When gaseous CoI(CO)2 (name: dicarbonyliodocobalt) is calculated with B2GP-PLYP-D3(BJ)//ωB97X-D3(BJ) (remark: not checked against measurements; a ground state's spin is unsure; an electronic state is unsure), the AIE is 9.06 eV.
When layered hexagonal (held flat) AlN with Gd on 16.7% of the cation sites (clamped to the wurtzite phase's (0001) plane at -1% biaxial strain, one quasi-random Al40Gd8N48 cell) is calculated with r²SCAN+rVV10, the cell volume per cation is 21.57 Å^3, the c/a ratio is 1.527 and the half the trace of the in-plane stress tensor (tensile positive) is -27.4 GPa.
We ran HISS on a complex of one oxygen vacancy and 2 additional fluorine atoms near the boundary between an amorphous Al2O3 film and bixbyite-phase In2O3(001) (in bixbyite In2O3, 7.3 Å from interface 1) (remark: one site in one model; shallow levels aren't counted) and found that its charge state stable throughout the bixbyite In2O3 bandgap is 0.00 e.
When a substitutional selenium impurity at the carbon site in 4H-silicon carbide (4H structure, h site of the C sublattice, 1 × 10^20 charge-neutral defects per cm³) is calculated with PBEsol (partly with r²SCAN force constants) + T-matrix and Boltzmann transport (remark: the same calculation in r2SCAN missed its lab check; from a small supercell, whose images affect the defect strongly), the average inverse relaxation time for phonon-defect scattering at 2 THz (mass term only) is 0.56 ns⁻¹, the average inverse relaxation time for phonon-defect scattering at 3 THz (mass term only) is 3.7 ns⁻¹, the average inverse relaxation time for phonon-defect scattering at 4 THz (mass term only) is 19 ns⁻¹, the average inverse relaxation time for phonon-defect scattering at 6 THz (mass term only) is 270 ns⁻¹, the average inverse relaxation time for phonon-defect scattering at 8 THz (mass term only) is 85 ns⁻¹ and the average inverse relaxation time for phonon-defect scattering at 12 THz (mass term only) is 69 ns⁻¹.
When gaseous Mo(CO)3(CNMe) (name: tricarbonyl(methyl isocyanide)molybdenum) is calculated with ωB97X-D3(BJ), the zero-point energy is 1.989 eV.
We ran rev-vdW-DF2 on the band of the bend of NH bonded to three Al (the 4th highest in wavenumber of 4 such; one mode per cell) at the reacting site after the step N-H* + SiMe3(NMe2) → N-SiMe3* + HNMe2 on AlN(10-10) passivated with one NH2 group on every outermost Al and one H atom on every outermost N (cell covering 0.9 square nanometres) (remark: the product may have lower forms) and found that its ω_harm is 876 cm-1.
When a substitutional yttrium impurity at the zinc site in B4 zinc oxide (net charge +1 e) is calculated with DFT (PBEsol), the on-site force constant of Y along the softest direction is 15.4 eV/Å², the on-site force constant of Y along the intermediate principal axis is 19.4 eV/Å² and the largest eigenvalue of the on-site force-constant matrix of Y is 19.5 eV/Å².
When adsorbed HF on Mo(110) with preadsorbed O at 10.7 atoms/nm² (1.12 nm² of surface per periodic cell) is calculated with optB88-vdW//rev-vdW-DF2 (remark: the same calculation in rev-vdW-DF2 missed its lab check on clean surfaces; the layer has a lower arrangement that the search missed), the adsorption energy E_ads (negative = bound) is -0.44 eV and the shift in adsorption energy vs. the clean surface (positive if weaker) is -0.12 eV.
We ran B3LYP-D4/C-PCM with no outer waters on [Ce(OH)2(H2O)5]+ in water (distorted capped trigonal prismatic, doublet) and found that its harmonic frequency of the highest-energy normal mode is 3845 cm-1.
We ran r²SCAN-D4/SMD//B3LYP-D4 on OH⁻-induced splitting of InCl2(H2O)-AsH2 (InAs model cluster) at its In–As bond under aqueous conditions (hydrolysis in 1 M etchant with 3 extra explicit solvent waters) (remark: this method missed its lab check; the metal has fewer neighbors than in many solids, so may react far more easily than its film; the metal may hold too few waters; ωB97M-V's barriers on metals are below measured ones) and found that its ΔG‡ at 25 °C (maximum rise in G from the reactants or any prior minimum) is 99.7 kJ/mol and its log10(k_Eyring/s⁻¹) per bond at 25 °C with 1 mol/L etchant is -4.7.
We ran rev-vdW-DF2 on the dissociation of adsorbed CH2NH into adsorbed CHNH and H on the Hf/N-terminated HfN(100) surface (remark: the program warned about an electronic state) and found that its stretched C-H bond length in the TS geometry (bond breaking) is 1.71 Å, its TS imaginary mode frequency with a frozen slab (absolute value) is 673 cm-1, its Bader charge on the adsorbate in the transition state (net) is -1.14 e and its change in forward activation energy on including zero-point energy is -0.12 eV.
We ran ωB97M-V//r²SCAN+rVV10 on the reaction O-H* + IMe → O* and (IMe·H)* (IMe = 1,3-dimethylimidazol-2-ylidene) on a-HfO2 (6.7 OH/nm²) (cell footprint 1.19 nm²) (remark: not checked against measurements; one patch of a glass that a learned potential made) and found that its ΔE, separated reactants → adsorbed products, annealed surface is -1.41 eV.
When ZB GaN containing 16.7% gadolinium (cation basis) (zero stress, one Ga40Gd8N48 special quasirandom structure (SQS)) is calculated with HSE06 on r²SCAN+rVV10 geometries (remark: not checked against measurements; 4f levels left out), the ΔE_VBM with respect to the wurtzite phase (aligned at anion sites) is -0.02 eV and the ΔEc relative to wurtzite (anion-aligned) is -0.11 eV.
When a free-standing fluorite-type CeO2 (Fm-3m) nanosheet with (100) faces and 5 cation layers (unpassivated) is calculated with LDA on r²SCAN+rVV10 geometries (remark: not checked against measurements), the surface energy σ (mean of both faces) is 1.9 J/m2, the energy relative to the bulk cubic (fluorite, Fm-3m) phase is 699.7 meV per cation and the abs. face-to-face vacuum-level offset is 0.01 eV.
We ran ωB97M-V/C-PCM//B3LYP-D4 on the wet-etch step in which aqueous HF2⁻ and NH4⁺ together break the In-O bond of the In2O3 model In(OH)2(H2O)-OIn(OH)2(H2O) (3 extra explicit H2O, [preassociated etchant] = 1 M, via initial coordination of the entering group to the metal) (remark: this method missed its lab check; no saddle was found, so a constrained structure stands in for it; in ωB97M-V/SMD it lies below a neighboring minimum, so is no barrier from that side; includes the metal's uptake of water; the metal may hold too few waters; forms with a further bridge, which can be much lower, were left out) and found that its Gibbs free energy change ΔG on going from the separated reactants to the second TS (In–O scission) at 25 °C is -58.0 kJ/mol.
We ran r²SCAN+rVV10 on a single Sn adatom on Co(0001) (remark: this method missed its lab check on barriers) and found that its Ed (hopping, easiest direction) is 0.098 eV.
We ran transition-state theory on optB88-vdW//r²SCAN+rVV10 on the reaction [C2H3O2]* + Hf(NMe2)4 → NMe2* + [C2H3O2]Hf(NMe2)3* (Hf(NMe2)4 = tetrakis(dimethylamido)hafnium) at a full inhibitor layer of acetic acid (bound by AcOH → C2H3O2* + ½ H2; 7.6 per nm²), less one molecule per cell, on bare Ru(0001) surface (surface cell area 1.57 nm², p = 10 Pa) (remark: not checked against measurements; a product has no bond to the surface, and might desorb; with estimated vibrations) and found that its log10 of the net rate per site in s⁻¹ at 150 °C, for this reaction in the absence of competing ones is -23.4, its log10 of the net rate per site in s⁻¹ at 250 °C, for this reaction in the absence of competing ones is -20.2 and its log10 of the net rate per site in s⁻¹ at 350 °C, for this reaction in the absence of competing ones is -18.0.
When one HF molecule in hydrogenated amorphous silicon nitride (SiN:H) with 20% H (modelled as Si44N62H26) (at one cell's lowest site, centred 2.1 Å from the nearest atom of the undisturbed glass, closest contact H to N 1.70 Å, at rest) is calculated with r²SCAN+rVV10 (remark: the glass is a bond-switching model; for the intact gas, which may also react with the glass), the overall charge on the molecule by Bader partitioning is -0.08 e, the bond length r of the molecule is 0.977 Å, the maximum atomic displacement of the glass is 0.19 Å and the strain energy of the glass network is 0.10 eV.
When the aqueous-phase attack of the HF2⁻ ion that cleaves the Si–N bond of SiF3-NH2 (a cluster representing silicon nitride) (3 additional explicit water molecules, 1 M etchant, associative mechanism) is calculated with PBE0-D3(BJ)/SMD//B3LYP-D4 (remark: this method missed its lab check), the Gibbs energy ΔG of the fourth TS (silicon–nitrogen bond cleavage and hydrogen transfer) relative to the separate reactants at 25 °C is -22.6 kJ/mol and the free energy of the product complex with respect to the isolated reactants at 25 °C is -89.3 kJ/mol.
We ran r²SCAN+rVV10 on the reaction C2H2(g) → C2H2* (addition to dangling bonds; one C atom bonds to each site) at the two atoms of the upper terrace's last dimer (bare Si and bare Si) on otherwise H-terminated Si(001)-(2×1) with rebonded SB steps (cell cross-section 4.73 nm² parallel to the surface) (remark: not checked against measurements; one of the step's bonds has already formed) and found that its energy of adsorption before reaction, with negative values for bound states is -0.82 eV.
We ran RPBE on the Lu adatom on (100)-oriented L12 Al3Lu with a mixed Al/Lu outermost layer (most stable termination, unreconstructed) (remark: not checked against measurements) and found that its effective formation energy (stoichiometric bulk reference, 300 °C) is 2.53 eV.
When a vacuum-separated Hf0.5Zr0.5O2 (-101) slab containing 8 cation layers and constructed from the monoclinic structure (space group P21/c) (plane-by-plane Hf/Zr alternation, 1 × (3 O exchanged for 2 N) per surface, cell area 35 Å²) is calculated with r²SCAN+rVV10 (remark: not checked against measurements), the surface energy σ (mean of both faces, relative to the crystal and free NH3 and H2O at 0 K) is 3.9 J/m2, the E_form referenced to monoclinic P21/c bulk and free molecular NH3 and H2O at 0 K is 1056.3 meV per cation, the reaction energy per 3 O replaced by 2 N in the bare film, consuming NH3 and releasing H2O (negative if favorable) is 4.675 eV, the abs. face-to-face vacuum-level offset is 0.01 eV and the ionization energy shift with respect to the bare film (referenced to the bulk band edge, average of both faces) is 0.28 eV.
We ran HSE06 on r²SCAN geometries on an In atom (neighbours O at 2.10, 2.15, 2.17, 2.20, 2.21 and 2.21 Å; nearest metal Zn at 2.93 Å; 4.2 Å from the defect) at interstitial H (charge 0; as H on metal; nearest metals Zn at 1.7 Å, In at 2.6 Å, In at 2.7 Å, Zn at 3.0 Å and Ga at 3.0 Å) in amorphous multicomponent oxide with In, Ga and Zn cations in a mole ratio of 3:1:2 (remark: a learned potential made the glass; the structure isn't a minimum in HSE06; this form is never the stable one in HSE06) and found that its s-orbital spin population in the atom's PAW sphere is 0.001 electrons, its p component of the local spin magnetization in the PAW sphere is 0.002 electrons and its d-projected spin population within the atomic PAW sphere is 0.001 electrons.
We ran transition-state theory on rev-vdW-DF2//r²SCAN+rVV10 on bis(cyclopentadienyl)dimethylhafnium adsorbed on a full inhibitor layer of butylphosphonic acid (bound by BuPO3H2 → PC4H10O3* + ½ H2; 5.4 per nm²), less one molecule per cell, on bare W(110) (1.48 nm² cell, gas at 10 Pa) (remark: not checked against measurements; its electronic state is in doubt; the reference layer relaxed to a lower form; with estimated vibrations) and found that its log10 θeq of the intact molecule at 250 °C, neglecting reactions is -10.4.